| Compound | Symmetry | System | Theory | Result |
|---|---|---|---|---|
| Ag2Al4CoPt | P4mm | - | PBEsol | enthalpy of formation -0.4 eV per atom |
| AgBiMn | P4/nmm | - | LDA | magnetic moment per atom 0.0 μB/atom |
| BiPd4SbSn2 | I-4m2 | using the Au4Sn2BiSb cell parameters | PBEsol | average nearest-neighbor distance 2.767 Å; Pd-site bond length averaged over the 6 nearest neighbours 2.853 Å |
| β-F2Kr | P4_2/mnm | - | SevenNet-l3i5+D3(BJ) (machine-learned potential) | atomic volume 21 Å^3/atom |
| AgCu7 | P-6m2 | - | revTPSS | electronic density of states near the Fermi level (within about 0.2 eV) 0.316 states/eV per atom |
| ScZr3Co8 | R3m | - | MACE-MPA-0 (machine-learned potential) | stiffness matrix element C44 41.70 GPa; VRH Poisson's ratio 0.369; longitudinal sound velocity vl (polycrystalline) 5.280 km s⁻¹; S-wave velocity of the polycrystalline material 2.404 km s⁻¹; θD from the mean sound velocity 336.1 K |
| NiPd2 | P-3m1 | - | vdW-DF2 | atomic volume 16 Å^3/atom |
| Ni5Pt7 | Pmm2 | ε_biax = -1% in the (010) plane | PBEsol | magnetic moment per atom 0.4 μB/atom |